Calculated properties

| Formula | Space group | Functional | Remark | Magnetic moment [μB per atom] |
|---|---|---|---|---|
| ZnAlAsSe | R3m | r²SCAN | - | 0.00 |
| AlVO3 | R-3 | r²SCAN | the magnetic order is undecided | 0.00 |
| Ac2BiTe | Pmmn | r²SCAN | - | 0.00 |
| PdSc7W12O48 | P1 | r²SCAN | the magnetic order is undecided | 0.01 |
| BiSnSe2F | P4/nmm | r2SCAN+rVV10 | - | 0.00 |
| Ca2Pd2Ga | C2/c | r²SCAN | - | 0.00 |
| TiV2Mo | Immm | r²SCAN | - | 0.00 |
| Sc3Mo2Si3 | P63/mcm | r²SCAN | - | 0.00 |
| thorutite (thorium titanate) | - | HSE06 | - | 0.00 |
| La2Ir3Ge5 | Ibam | r²SCAN | - | 0.00 |
| AgZnGa | F-43m | r²SCAN | - | 0.00 |
| In3AsSe3 | R3m | r2SCANh | - | 0.00 |
| LaZn3Ge | Cmcm | r²SCAN | - | 0.00 |
| Bi8Ir7O29(BO3) | P1 | r2SCANh | the magnetic order is undecided | 0.04 |
| δ-Ni5Ga3 | - | r²SCAN | - | 0.00 |
| α-SrCN2 | Pnma | HSE06 | - | 0.00 |
| CuGeAs2 | I-42d | r2SCAN+rVV10 | - | 0.00 |
| Ta2Mo2C3 | C2/m | PBEsol | - | 0.00 |
| ZnCrP2O7 | P-1 | HSE06 | the magnetic order is undecided | 0.36 |
| potassium trithiotellurite | P-3 | r2SCAN+rVV10 | - | 0.00 |
| Nb3Mo5 | Im-3m | r²SCAN | - | 0.00 |
| Ca3Ni4Ge4 | Immm | r²SCAN | - | 0.00 |
| TiTa2Fe8Al | P3m1 | r²SCAN | - | 1.26 |
| MgIn2S4 | Fd-3m | r2SCAN+rVV10 | - | 0.00 |